Calculated properties

* diamond cubic Si [Fd-3m], N on Si's site next to interstitial Ni, charge +1: r2SCAN (remark: such values missed their lab check; one k-point can split like atoms by about 0.3 eV; the frozen core may make Si's shifts 10 to 20% too large) initial-state Si 2p binding-energy shift from the perfect crystal (mean over 2 atoms 2.0 Å from the defect's centre) 1.25 eV, initial-state Si 2p binding-energy shift from the perfect crystal (one atom 2.6 Å from the defect's centre) 0.61 eV, initial-state Si 2p binding-energy shift from the perfect crystal (one atom 2.7 Å from the defect's centre) 1.20 eV, initial-state Si 2p binding-energy shift from the perfect crystal (mean over 2 atoms 3.2 Å from the defect's centre) 0.47 eV, initial-state Si 2p binding-energy shift from the perfect crystal (one atom 3.4 Å from the defect's centre) 0.44 eV, initial-state Si 2p binding-energy shift from the perfect crystal (mean over 3 atoms 3.9 Å from the defect's centre) 0.19 eV
* Au3In [Pmmn], r2SCAN structure, axes a < c < b: LAK + Boltzmann transport with a constant relaxation time (remark: the same calculation in r2SCAN missed its lab check on Hall coefficients for a constant mean free path; the mean Hall coefficient's sign depends on the scattering that is assumed) ordinary weak-field Hall coefficient at 295 K (negative if electron-like) (field along a) -0.715 ×10⁻¹⁰ m³/C, ordinary weak-field Hall coefficient at 295 K (negative if electron-like) (field along b) -0.142 ×10⁻¹⁰ m³/C, ordinary weak-field Hall coefficient at 295 K (negative if electron-like) (field along c) -0.011 ×10⁻¹⁰ m³/C, ordinary weak-field Hall coefficient at 295 K (negative if electron-like) (averaged over directions) -0.289 ×10⁻¹⁰ m³/C
* gaseous SnH3(OiPr)⁺, doublet, cation of: trihydrido(isopropoxo)tin: ωB97X-D3(BJ) zero-point energy 3.190 eV
* reaction NbO(NH2)(g) + e⁻ → Nb(NH2)⁺(g) + O(g) + 2e⁻: PBE0-D3(BJ)//ωB97X-D3(BJ) (remark: not checked against measurements) thermochemical threshold energy at 0 K 13.68 eV
* In-terminated InP(001)/Al2O3 heterostructure, In atom (bonded to 3 O at 2.05 to 2.37 Å and 2 P at 2.61 to 2.82 Å; 0.2 Å into the InP from the interface) in a stack: PBEsol ΔSCF on HSE06 geometries (remark: atoms' shifts narrowly missed their lab check; one small model of the interface) core-level In 3d binding-energy shift (relative to the mean line inside the InP) 0.22 eV, initial-state part of the In 3d shift (relative to the mean line inside the InP) -0.20 eV, final-state (screening) part of the In 3d shift (relative to the mean line inside the InP) 0.42 eV
* adsorbate-free cubic-phase TaN(100) with structural distortion, surface Ta atom (bonded to H and 5 N; 0.5 Å below the adsorbate-free surface's top heavy atom) beside reacted HBr (split into Br (on Ta) and H (on Ta)), coverage 0.65 per nm²: PBEsol ΔSCF on r²SCAN+rVV10 geometries (remark: its lab check passed, but had no case like this; the thin slab distorts; the surface is metastable, as it has a lower form; the slab is probably too thin, so it may be 0.4 eV off; other products may be lower) core-level Ta 4f7/2 binding-energy shift (relative to the substrate's own line) -0.33 eV
* O solute atom at a CSL interface of Cu(111) and Ru(0001), substituting for Cu 0.3 Å from the interface plane, one solute atom per 0.72 nm², matched at 13:12 surface cells, rotated by 16.1°, Ru strained by -2.7% and -2.7%: r2SCAN (remark: not checked against measurements; an idealized interface, with no sites tried inside the Ru; the solute relaxes over 1 Å off that site) segregation energy from an interstitial site in bulk Cu (negative if bound) -0.49 eV
* amorphous In-Ga-Zn-O (In:Ga:Zn = 3:1:1), O atom (neighbours Ga at 1.87 Å (which has 5 O), In at 2.13 Å (5 O), In at 2.16 Å (6 O), In at 2.51 Å (6 O)), defect-free, quenched sample 2, 1 eV broadening, energy scale calibrated to ZnO's measured peak: r²SCAN with a full core hole (remark: not checked against measurements; a learned potential made the glass) peak cross-section of the O K-edge absorption (1st of 3 peaks) 1.07 Mb, peak cross-section of the O K-edge absorption (2nd of 3 peaks) 0.73 Mb, peak cross-section of the O K-edge absorption (3rd of 3 peaks) 0.37 Mb